## KPbBiTeO$_6$ in No. 148
r²SCAN results
bulk modulus B$_0$: 41 GPa